HSE06 predicts that amorphous As41Te40.1S18.9 (remark: a learned potential made the glass) has a calculated E_gap (excl. tail states) of 1.56 eV.
r²SCAN+D3 predicts that amorphous Sb23Si12Se65 (remark: a learned potential made the glass) has a formation energy per atom of -0.249 eV atom⁻¹.